First-principles data

Within r²SCAN, Ni2CuMo (I4/mmm) is found to have a DOS within ~0.2 eV of E_F of 1.101 states/eV per atom, a mean Fermi velocity ⟨v_F⟩ of 1.991 10⁵ m/s, a Drude plasma energy ħω_p averaged over directions of 3.587 eV, an unscreened plasma energy in the basal plane of 3.625 eV, a direction-averaged ρλ of 8.989 10⁻¹⁶ Ω m² and a basal-plane ρλ of 9.136 10⁻¹⁶ Ω m².

Hf3S4Se2 (Cm) was studied in vdW-DF-cx (remark: doubtful: it includes the strain energy of another functional's geometry), where its ΔH_f equals -1.68 eV atom⁻¹.

Within PET-OMAD-S+D3(BJ) (machine-learned potential), Cl3F (Cmc21) (at 4 GPa) (remark: without LO-TO splitting) is found to have an ω_max(Γ) of 477 cm^-1.

Pd2YP2 (P4/mmm) was studied in r²SCAN, where its DOS within ~0.2 eV of E_F equals 0.399 states/eV per atom, its Drude plasma energy ħω_p averaged over directions equals 5.605 eV, its unscreened plasma energy in the basal plane equals 4.660 eV, its bare c-axis plasma frequency ω_p,c equals 7.128 eV, its direction-averaged ρλ equals 11.34 10⁻¹⁶ Ω m² and its basal-plane ρλ equals 15.97 10⁻¹⁶ Ω m².

BiInSe2 (R3m) was studied in GGA-PBEsol, where its ΔH_f equals -0.34 eV atom⁻¹.

Within PET-OMat-S (machine-learned potential), Al2Cu2NiIrTi2 (P-4m2) is found to have a mean atomic volume of 13.7 Å^3/atom.

Within GGA-PBEsol, Ca2SeF2 (I4/mmm) is found to have a single-crystal elastic constant C13 of 32.68 GPa, a single-crystal elastic constant C33 of 123.3 GPa, a single-crystal elastic constant C44 of 15.43 GPa, a Poisson's ratio (Voigt–Reuss–Hill average) of 0.308, a polycrystalline longitudinal sound velocity of 5.203 km/s and a S-wave velocity of the polycrystalline material of 2.741 km/s.

Zn3InAlS6 (R3m) was studied in r²SCAN+D3(BJ), where its D_calc equals 3.994 g/cm3, its mean nearest-neighbour distance equals 2.332 angstrom, its unit-cell edge length a equals 3.744 angstrom, its c equals 54.48 angstrom and its average of the 4 shortest interatomic distances from the In site equals 2.454 angstrom.

beta-NaFeO2-type magnesium silicon nitride (+2.4% uniaxial strain along [100], other dimensions held) was studied in HSE06+BSE, where its real part of the complex refractive index at 589 nm with excitonic effects equals 2.155.

PdV8 (I4/mmm) was studied in GGA-PBEsol (remark: without LO-TO splitting), where its ω_max(Γ) equals 332 cm^-1.

Zn2HgBeMg2Te6 (C2) was studied in GGA-PBEsol, where its compression modulus equals 45 GPa.

Mg4PbSeTe4 (I4/mmm) was studied in GGA-PBEsol (remark: without LO-TO splitting), where its ω_max(Γ) equals 216 cm^-1.